First-principles data

- Sc2CSe in R-3m, (10-14) face, slab: large: the study of adsorption in HSE06+D4 (starting from r2SCAN's structures) HSE06-D4 adsorption energy of CO -1.91 eV
- Zr2CdAl in P4/mmm, (110) face: r²SCAN specific surface energy 1.8 J m⁻²
- Nb3Mo in Fm-3m, (331) face: r²SCAN specific surface energy 2.6 J m⁻²
- LuInO3 in P63cm: r2SCANh calculated smallest direct gap 3.31 eV, mass per unit volume 8.34 g/cm3, decomposition energy ΔE_d (compound minus competing phases) 30 meV per atom [lab value: density = 8.3 g/cm³]
- Fe4Al3Ge in P4/mmm: r²SCAN enthalpy of formation -0.1 eV per atom
- ZnZrF6 in R-3: HSE06 calculated smallest direct gap 8.69 eV
- TbZn3P3 in P63/mmc: r²SCAN volume per atom 19 Å3/atom
- Li3Al2 in R-3m, (01-15) face: r²SCAN WF 3.8 eV
- Cd2ZnS3 in Imm2: evGW0 from r2SCAN minimum direct band gap (evGW0) 2.75 eV
- orthorhombic antiperovskite Ba3SiO, Na_Ba: a hydrogen-like model (on r2SCAN+rVV10's band mass) (remark: a hydrogen-like estimate) acceptor ionization energy ΔE_A from the valence band edge 0.01 eV, distance of the deepest charge transition level from the closer band edge 0.01 eV
- CuMnInSe3 in C2221: r2SCAN+rVV10 K_0 61 GPa
- HgGaSbTe in Pmn21: r²SCAN K_0 43 GPa
- Y2SiSe in I41/amd: r2SCAN+rVV10 elongation of the equilibrium morphology 1, Wulff shape flatness 1, average surface energy of the equilibrium crystal shape 0.93 J m⁻², formation energy of a 5 nm nanoparticle -1.343 eV per atom, sphericity of the Wulff shape 0.84
- MgRh6Si4 in P-6m2: r²SCAN volume per atom 14 Å3/atom
- Cd3ZnO4 in Pmn21: r²SCAN enthalpy of formation -1.3 eV per atom
- Pd5CdSe in P4/mmm: r²SCAN magnetic moment per atom 0.0 μB/atom
- Ni2MnTe3 in P21/m: r²SCAN enthalpy of formation -0.3 eV per atom
- InAsSe in Pnma: r2SCAN+rVV10 calculated band gap 0.9 eV
- Tb2Co2In in Cmmm: r²SCAN enthalpy of formation -0.4 eV per atom
- LaY2Ir in Pnma: r²SCAN enthalpy of formation -0.6 eV per atom
- HfNb5C4 in C2/m: r²SCAN enthalpy of formation -0.6 eV per atom
- Li4CaMg8 in I4/mmm: r2SCAN+rVV10 elongation of the equilibrium morphology 1, Wulff shape flatness 1.05, Wulff area ratio A_{hkl}/A_total for the dominant form 27 %, average surface energy of the equilibrium crystal shape 0.762 J m⁻², formation energy of a 5 nm nanoparticle 0.091 eV per atom, sphericity of the Wulff shape 0.98
- orthorhombic LaFeO3 in Pnma, (100) face: the study of adsorption in HSE06+D4 (starting from r2SCAN's structures) HSE06-D4 adsorption energy of OH 0.50 eV
- Y2PtGe in P21/m, (20-1) face: PBEsol WF 3.4 eV
- NaBiO2 in C2/c: r²SCAN enthalpy of formation -1.5 eV per atom
- CaLa2GeO6 in R-3: HSE06 enthalpy of formation -2.9 eV per atom
- CuPt2S4 in Fd-3m, NSP calculation: HSE06 calculated band gap 0.0 eV
- NbAl in Cmmm: r²SCAN enthalpy of formation -0.4 eV per atom
- Pb3GeSe4 in Pm-3m: r2SCAN+rVV10 K_0 56 GPa
- Cd24Be7SnSe32 in P-43m: r2SCAN+rVV10, harmonic r2SCAN-calculated lowest optical vibrational frequency at Γ (minus sign for imaginary modes) -5 cm^-1, highest zone-centre mode frequency from r²SCAN, neglecting LO–TO splitting 458 cm^-1, r2SCAN frequency of the softest cell-doubling mode (imaginary shown as negative) 4 cm^-1, highest lattice vibrational frequency from the r2SCAN meta-GGA 462 cm^-1
- Ti4TaIr in P4/mmm: r²SCAN volume per atom 16 Å3/atom
- CuAlSeS in Cc, (010) face: r²SCAN IP 5.6 eV